DFT results

[optB88-vdW//rev-vdW-DF2] MoO(N(CH3)2) adsorbed on Mo(321) (remark: the same calculation in rev-vdW-DF2 missed its lab check): ΔE_form, energy zero set by solid Mo and CH4, NH3, H2O and H2 gases = -1.14 eV
[RPBE//rev-vdW-DF2] CHCHCHCHCHCHO adsorbed on the Rh(111) surface (remark: the same calculation in rev-vdW-DF2 missed its lab check): E_form (ref. CH4(g), H2O(g), H2(g)) = 7.96 eV
[DD-PBE0] interstitial O2 molecule in InGaZnO4 (amorphous, low density, 4.75 g/cm³), at a void-edge site hosting molecular O2 (S = 1) at q = 0, neither O coordinated to a metal, EF = EC, O2 gas reference (remark: a learned potential made the glass; not checked against measurements, and a related check on crystals missed; without dispersion; one site in one model): formation energy at charge 0 = -0.01 eV, formation energy at charge -1 = -1.27 eV
[optB88-vdW//rev-vdW-DF2] CF adsorbed on Ru(0001) (remark: the same calculation in rev-vdW-DF2 missed its lab check): E_form (ref. CH4(g), HF(g), H2(g)) = 1.06 eV